{"formula": "hexagonal iron magnesium germanide FeMg6Ge2", "sg": "P-62m", "case": "ε_biax = -4.5% in the (11-20) plane", "xc": "PBEsol", "net magnetic moment μ [μB/atom]": 0.16}
{"formula": "hexagonal manganese germanide Mn2Ge", "sg": "P63/mmc", "case": "FM", "xc": "LDA", "net magnetic moment μ [μB/atom]": 1.52}
{"formula": "Fe5Co2Ni5", "sg": "C2/m", "xc": "PBEsol", "net magnetic moment μ [μB/atom]": 1.61}
{"formula": "triclinic iron rhodium sulfide FeRh2S4", "sg": "P-1", "xc": "PBEsol", "net magnetic moment μ [μB/atom]": 0.00}
{"formula": "Sc2Ti2CdSb", "sg": "I4mm", "xc": "r2SCAN", "net magnetic moment μ [μB/atom]": 0.61}
{"formula": "cubic barium manganese tantalum oxide Ba2MnTaO6", "sg": "Fm-3m", "xc": "revTPSS", "net magnetic moment μ [μB/atom]": 0.40}
{"formula": "FePt6Ni", "sg": "P4/mmm", "xc": "PBEsol", "net magnetic moment μ [μB/atom]": 0.60}
{"formula": "infinite-layer YNiO2", "sg": "P4/mmm", "xc": "PBEsol", "remark": "doubtful", "net magnetic moment μ [μB/atom]": 0.04}